Al(CH₃)₃Cl* on Mo(111) / rev-vdW-DF2 (remark: some starts fell apart, so it may be short-lived) / d_min(Al–Mo), adsorbate Al to surface Mo 2.87 Å / d_min(C–Mo), adsorbate C to surface Mo 2.15 Å / d_min(H–Mo), adsorbate H to surface Mo 2.17 Å / d_min(Cl–Mo), adsorbate Cl to surface Mo 2.46 Å / longest Al-C bond length in the adsorbate 2.35 Å / Al–Cl bond distance in the adsorbate 2.60 Å